## monoclinic RbAgN2O6 in P2_1/c
r²SCAN with spin–orbit coupling results
magnitude of the valence-band spin splitting: 0.00 meV
VB spin-splitting coefficient α: 0.00 eV Å
SOC-induced conduction-band spin splitting: 0.00 meV
spin-splitting parameter α of the conduction band: 0.00 eV Å

## tetragonal CuZr4 in I4/m
DFT (r2SCAN) results
energy width ΔE of the hyperbolic window: 0.00 eV
average interband dielectric loss factor ε″ over the 800–2500 nm band: 49

## monoclinic Se3S2 in Cc
r²SCAN+rVV10 shifted to the HSE06 gap results
calculated onset–gap separation (E_onset − E_gap): 0.16 eV
direct absorption onset at α = 10 μm⁻¹: 2.63 eV
α at 589 nm (direct transitions only): 0.00 per μm
maximum theoretical PV efficiency for a 0.5-micrometer-thick absorber (direct absorption only): 10.4 %

## cubic Zn4MnHf in F-43m
DFT (r2SCAN) results
mean net atomic charge of Hf from Bader analysis: 1.32 e
mean net atomic charge of Mn from Bader analysis: 0.23 e
mean net atomic charge of Zn from Bader analysis: -0.39 e

## NaCd2AlF8 in Cmmm
hybrid DFT (HSE06) results
calculated smallest direct band-gap energy E_g,dir: 6.41 eV
calculated E_gap with SO coupling: 6.39 eV

## orthorhombic RhNbTa2 in Ama2
DFT (r2SCAN) results
plasma frequency: 3.74 eV
root-mean-square Fermi velocity: 4.65 ×10⁵ m/s
figure of merit ρ_0λ: 16.9 ×10⁻¹⁶ Ω m²
lowest Drude plasma frequency: 3.73 eV
largest intraband plasma frequency: 3.76 eV
figure of merit ρλ along the optimal transport axis: 16.7 ×10⁻¹⁶ Ω m²

## orthorhombic Ga3AuMg2 in Pmm2
DFT (r2SCAN) results
ħω_p (intraband, unscreened): 7.40 eV
minimum unscreened ħω_p over polarizations: 5.35 eV
lowest volume plasmon energy E_p: 12.17 eV
Q_LSP (−ε′/ε″) at 633 nm: 0.16
solar absorptance of an opaque sample: 24 %
visible light transmittance of a 10 nm film: 12 %

## tetragonal Cu2CaSrF8 in I-4
DFT (r2SCAN) results
elastic stiffness C11: 138 GPa
elastic stiffness C12: 89.9 GPa
elastic stiffness C13: 53.6 GPa
elastic stiffness C33: 72.1 GPa
elastic stiffness C44: 24.9 GPa
elastic stiffness C66: 50.9 GPa

## La4BiAsSe2 in P2/m
r²SCAN+rVV10 results
⟨V_Bader⟩(La): 23.9 Å³
⟨V_Bader⟩(Bi): 42.9 Å³
⟨V_Bader⟩(As): 36.4 Å³
⟨V_Bader⟩(Se): 34.6 Å³

## Sc6Pt5Al in P2/m
DFT (r2SCAN) results
remark: metallic, and in good metals electrons carry most of the heat
Pugh ratio (K/G): 3.48
longitudinal wave speed c_L: 4.26 km s⁻¹
transverse sound velocity: 1.94 km s⁻¹
average sound velocity: 2.19 km s⁻¹
Debye temperature: 249 K
glass limit of κ_lat: 0.66 W/m·K

## HfMoP in P-62m
DFT (r2SCAN) results
optical absorption per unit volume of a small spherical particle in water between 400 and 700 nm: 7.2 μm²/μm³
optical absorption per unit volume of a small spherical particle in water between 700 and 1350 nm: 4.0 μm²/μm³

## orthorhombic Ba2NaO in Cmme
r²SCAN+rVV10 results
remark: metallic, and in good metals electrons carry most of the heat
electronic thermal conductivity at room temperature from the Wiedemann–Franz law (r2SCAN): 28 W/m·K
Pugh ratio (K/G): 2.03
longitudinal wave speed c_L: 2.47 km s⁻¹
transverse sound velocity: 1.35 km s⁻¹
average sound velocity: 1.50 km s⁻¹
Debye temperature: 126 K
glass limit of κ_lat: 0.23 W/m·K